orthorhombic FePI [Pmn2_1] by DFT-PBEsol -> lowest q = 0 optical phonon frequency ν_opt (minus sign if imaginary) 114.2 cm-1
MoSi2-type TaNi2, at a pressure of 5 GPa by DFT-PBEsol (remark: doubtful: differences from other cells or methods may come from unequal k-meshes, smearings or other settings) -> lowest q = 0 optical phonon frequency ν_opt (minus sign if imaginary) 182.9 cm-1
trigonal ordered Ga0.5Al0.5Sb [P3m1], -1% (11-20) biaxial strain by DFT-PBEsol -> lowest q = 0 optical phonon frequency ν_opt (minus sign if imaginary) 36.62 cm-1
orthorhombic LaMoP3 [Ama2] by SevenNet-0 (machine-learned potential) (remark: doubtful: it relaxed to a cell whose proportions differ from the given one's by over 8%) -> lowest q = 0 optical phonon frequency ν_opt (minus sign if imaginary) -141.7 cm-1
rock-salt hafnium carbide [Fm-3m], +1.5% [001] uniaxial strain by DFT-r2SCAN -> lowest q = 0 optical phonon frequency ν_opt (minus sign if imaginary) 374.3 cm-1
monoclinic In3TeSeS [Cm] by SevenNet-0+D3(BJ) (machine-learned potential) -> lowest q = 0 optical phonon frequency ν_opt (minus sign if imaginary) 10.54 cm-1
trigonal ZrSi2C3 [P3m1] by PET-MAD-S 1.6 (machine-learned potential) -> lowest q = 0 optical phonon frequency ν_opt (minus sign if imaginary) 34.71 cm-1
rhombohedral Y2Sc2GaN5 [R3m] by SevenNet-l3i5 (machine-learned potential) -> lowest q = 0 optical phonon frequency ν_opt (minus sign if imaginary) 80.37 cm-1